Computed values

InGa4As2Sb3 (R3m), +0.75% uniaxial strain along [0001]
functional: DFT-r2SCAN
mean density of states in a window of roughly ±0.2 eV centred on E$_{F}$: 0.024 states/eV per atom
E(ε) − E(0): 0.513 meV/atom
uniaxial stress (tension positive): 0.797 GPa

Rh$_{2}$Ni$_{2}$Mg$_{3}$In (Fmmm, no. 69), +3% biaxial strain in the (100) plane
functional: PET-MAD-S 1.6 (machine-learned potential)
remark: without LO-TO splitting
highest-frequency Γ mode without LO–TO splitting: 306 cm^-1

Mg$_{4}$Cd$_{2}$Te$_{5}$Se (P1, no. 1)
functional: DFT-PBEsol
hole effective mass (harmonic mean over directions): 0.338 mₑ
Voigt–Reuss–Hill shear modulus: 12.65 GPa
Hill-averaged Young's modulus: 34.26 GPa
ω$_{max}$(Γ) of the simulation cell: 265.0 cm^-1
alloy formation enthalpy from the Cc parent compounds Mg$_{2}$CdTe$_{3}$ and Mg$_{2}$CdSe$_{3}$: 11.41 meV/atom
ν$_{VRH}$: 0.354

RuGe$_{2}$ (C2/m, no. 12), -0.5% uniaxial strain along [100]
functional: BLYP
mean density of states in a window of roughly ±0.2 eV centred on E$_{F}$: 0.357 states/eV per atom
E(ε) − E(0): 0.330 meV/atom
uniaxial stress (tension positive): -0.969 GPa

Ta$_{2}$RuAl$_{3}$ (R-3m, no. 166), on the lattice of Hf2RuAl3
functional: LAK
mean density of states in a window of roughly ±0.2 eV centred on E$_{F}$: 0.697 states/eV per atom

titanium arsenide (TiAs) (P-6m2, no. 187), -3% biaxial strain in the (0001) plane, other dimensions held
functional: MACE-MPA-0 (machine-learned potential)
frequency of the lowest Γ-point optical mode (negative values denote imaginary frequencies): 246.9 cm^-1

YAgSn$_{2}$S$_{4}$ (P2/m, no. 10), -2% uniaxial strain along [001]
functional: DFT-r2SCAN
E(ε) − E(0): 2.161 meV/atom
uniaxial stress (tension positive): -1.470 GPa

Mg$_{2}$ZnO$_{3}$ (Immm, no. 71), +1.6% uniaxial strain along [001]
functional: DFT-PBEsol
computed electronic band gap: 2.75 eV

RbLi2As (Fm-3m)
functional: DFT-r2SCAN
volume per atom: 21.6 Å³ per atom

Ga$_{4}$SbP$_{3}$ (P-43m, no. 215)
functional: DFT-HSE06
volume per atom: 22.4 Å³ per atom

K$_{2}$AcYSe$_{4}$ (P2/m, no. 10)
functional: DFT-PBEsol
bulk modulus: 35 GPa

Nb$_{3}$AlC (Pm-3m, no. 221)
functional: HSEsol
computed electronic band gap: 0.00 eV

Zr2N2Te (P63/mmc), +2% biaxial strain in the (0001) plane
functional: r2SCAN+rVV10
mean density of states in a window of roughly ±0.2 eV centred on E$_{F}$: 0.066 states/eV per atom
E(ε) − E(0): 11.45 meV/atom
average in-plane stress (tensile positive): 5.305 GPa

Mg$_{2}$NbCu$_{3}$ (P4/mmm, no. 123)
functional: AM05
volume per atom: 14.8 Å³ per atom

Y$_{2}$AuIn (P4/mmm, no. 123)
functional: BEEF-vdW
remark: doubtful
average Fermi velocity: 3.905 10⁵ m/s

La3Y2LuSb3Bi3 (Cm)
functional: DFT-PBEsol
E$_{f}$: -1.08 eV atom⁻¹

MgHfO3 (R3c)
functional: DFT-PBEsol
ε(0): 17.1

GaBiTeSe (Cm, no. 8)
functional: r2SCAN+SOC
remark: doubtful: it includes the strain energy of another functional's geometry
alloy formation enthalpy from the R-3m parent compounds GaBiTe$_{2}$ and GaBiSe$_{2}$: 11.94 meV/atom

RuLiZn$_{2}$ (P4/mmm, no. 123)
functional: DFT-r2SCAN
volume per atom: 13.2 Å³ per atom

La$_{2}$ZnHgHf$_{2}$As$_{6}$ (Pm, no. 6)
functional: DFT-PBEsol
volume per atom: 22.3 Å³ per atom

Sc$_{3}$Pt$_{2}$Al (Immm, no. 71), -1% biaxial strain in the (001) plane
functional: MACE-MPA-0 (machine-learned potential)
volume per atom: 19.0 Å³ per atom

RbGaSbH (P3m1, no. 156)
functional: RPA@r2SCAN
E$_{f}$: -0.39 eV atom⁻¹

Y$_{2}$LaCu (P4mm, no. 99)
functional: DFT-PBEsol
Debye temperature from elastic constants: 212.8 K

Ta$_{4}$Nb$_{4}$MnFe (Cmmm, no. 65), +0.8% uniaxial strain along [010]
functional: DFT-r2SCAN
frequency of the lowest Γ-point optical mode (negative values denote imaginary frequencies): 77.92 cm^-1